Simulation summary

When MoCl5 adsorbed on a full inhibitor layer of aniline (bound by aniline + OH* → C6H6N* + H2O; 4.6 per nm²) on hydroxylated monoclinic HfO2(-111), with 2.3 terminal OH and 2.3 bridging OH per nm² (1.31 nm² cell, gas at 10 Pa) is calculated with transition-state theory on r²SCAN+rVV10 (remark: not checked against measurements; with estimated vibrations), the base-10 logarithm of the equilibrium fractional coverage of the intact adsorbate at 400 °C, without reactions is -8.5.